Calculated properties

RbPdF6 (space group R-3m); PET-MAD-S 1.6 (machine-learned potential); ΔE_f -1.79 eV atom⁻¹
hexagonal TiO2 (space group #180); revTPSS; ΔE_f -2.90 eV atom⁻¹ [lab value: TiO2 (phase not stated): formation enthalpy -224.6 kcal/mol]
monoclinic TiNiAl6 (space group #12); PET-OMat-S (machine-learned potential); ΔE_f -0.28 eV atom⁻¹
SrTaNO2 (space group I4cm); TPSS; ΔE_f -2.41 eV atom⁻¹
monoclinic PtNb2S4Se2 (space group #12); SevenNet-l3i5 (machine-learned potential) (remark: doubtful: it includes the strain energy of another functional's geometry); ΔE_f -0.77 eV atom⁻¹
rhombohedral Al4Ti3O12 (space group #148); SevenNet-l3i5 (machine-learned potential); ΔE_f -2.96 eV atom⁻¹
rhombohedral Ti4C3O (space group #166); MS0 (remark: doubtful: it includes the strain energy of another functional's geometry); ΔE_f -1.37 eV atom⁻¹
orthorhombic HfTaW2Si2 (space group #42); r2SCAN+SOC (remark: doubtful: it includes the strain energy of another functional's geometry); ΔE_f -0.38 eV atom⁻¹
tetragonal VNi2Si3 (space group #115); HSE (remark: doubtful: it includes the strain energy of another functional's geometry); ΔE_f -0.33 eV atom⁻¹
tetragonal Na2Fe2OSe2 (space group #139); r²SCAN; ΔE_f -1.04 eV atom⁻¹
tetragonal NbTe4 (space group #124); r²SCAN; ΔE_f -0.36 eV atom⁻¹
tetragonal V7Rh (space group #139); r2SCAN+SOC (remark: doubtful: it includes the strain energy of another functional's geometry); ΔE_f -0.22 eV atom⁻¹
tetragonal FeCo5Ga4 (space group #123); GGA-PBEsol; ΔE_f -0.27 eV atom⁻¹
monoclinic TaMoS3Te (space group #10); r2SCAN+rVV10; ΔE_f -0.94 eV atom⁻¹
orthorhombic SrCaMg4Ag2 (space group #25); LAK (remark: doubtful: it includes the strain energy of another functional's geometry); ΔE_f -0.09 eV atom⁻¹
trigonal Ba3FeNb2O9 (space group #164); r²SCAN; ΔE_f -2.98 eV atom⁻¹
monoclinic Na5AuBr3Cl (space group #8); GGA-PBEsol; ΔE_f -1.35 eV atom⁻¹
tetragonal Ca4MnCu5Ni2As8 (space group #121); r²SCAN; ΔE_f -0.62 eV atom⁻¹
Sr2Mg5Ag5 (space group Pmmm); SevenNet-0 (machine-learned potential); ΔE_f -0.25 eV atom⁻¹
rhombohedral Zn2SiO4 (space group #148); r2SCAN+D3(BJ); ΔE_f -2.27 eV atom⁻¹ [lab value: formation enthalpy -1636.7 kJ/mol (298 K)]
orthorhombic Ba2Mg5Ag5 (space group #47); LAK (remark: doubtful: it includes the strain energy of another functional's geometry); ΔE_f -0.12 eV atom⁻¹
tetragonal TiRu2NiAlSi (space group #107); LAK (remark: doubtful: it includes the strain energy of another functional's geometry); ΔE_f -0.66 eV atom⁻¹
Ta3V3CrGa (space group R3); GGA-PBEsol; ΔE_f -0.06 eV atom⁻¹
Ca2RuCuZn6 (space group C2/m); MS-B86bl (remark: doubtful: it includes the strain energy of another functional's geometry); ΔE_f -0.10 eV atom⁻¹
orthorhombic TiCoIr (space group #74); LDA (remark: doubtful: it includes the strain energy of another functional's geometry); ΔE_f -0.47 eV atom⁻¹
orthorhombic TaNb2Ru5 (space group #55); HSE (remark: doubtful: it includes the strain energy of another functional's geometry); ΔE_f -0.47 eV atom⁻¹
orthorhombic ZrRhAs (space group #62); MS-B86bl (remark: doubtful: it includes the strain energy of another functional's geometry); ΔE_f -1.16 eV atom⁻¹
orthorhombic Ba3SiS3O2 (space group #35); PBEsol+D4; ΔE_f -2.27 eV atom⁻¹
cubic SnGe4SiN8 (space group #216); PBEsol+D3(BJ); ΔE_f -0.30 eV atom⁻¹
NaSr2O6At (space group Fm-3m); GGA-PBEsol; ΔE_f -1.75 eV atom⁻¹
orthorhombic TiCu2 (space group #63); r2SCAN+D3(BJ)-ATM; ΔE_f -0.12 eV atom⁻¹
cubic MgAg2In (space group #225); r²SCAN; ΔE_f -0.16 eV atom⁻¹